DFT results

Formula; Functional; Remark; Result
W on Mo's site beside an adatom of H in free-standing monolayer 2H-MoTe2; r²SCAN+rVV10; "the same atoms are lower as another defect; not checked against measurements"; formation energy when neutral (from bcc W, H2 gas and bcc Mo) 2.25 eV
Ta on Mo's site in free-standing monolayer MoS2 (2H) under 2% biaxial compression; HSE06; "a lower bound, as the guest's own compounds aren't counted; not checked against measurements"; "formation energy of the neutral defect under Mo-rich conditions, with μ_Ta referenced to bcc Ta -0.07 eV; formation energy of the neutral defect under S-rich conditions, with μ_Ta referenced to bcc Ta -2.95 eV"
titanium adatom defect on an unsupported 2H-WSe2 monolayer with 2% in-plane biaxial tensile strain; r²SCAN+rVV10; not checked against measurements; neutral defect formation energy (hcp titanium reference) 2.22 eV
Te_S–V_S complex with both defects in the same S plane of free-standing monolayer 2H-WS2; HSE06; "a lower bound, as the guest's own compounds aren't counted; not checked against measurements"; "E_form (neutral, W-rich, solid Te reservoir) 1.53 eV; E_form (neutral, S-rich, solid Te reservoir) 4.27 eV"
an adatom of I on free-standing monolayer 2H-MoSe2; rev-vdW-DF2; not checked against measurements; ΔHf (neutral, Δμ_I = 0, bulk I reference) 0.75 eV
single Cl-for-S substitution at an inner site of unsupported monolayer TiS3; HSE06; "depends on the cell's size; a lower bound, as the guest's own compounds aren't counted; not checked against measurements"; "E_form of the neutral defect, Ti-rich, Cl reference: Cl2 gas -1.53 eV; E_form of the neutral defect, S-rich, Cl reference: Cl2 gas -0.04 eV"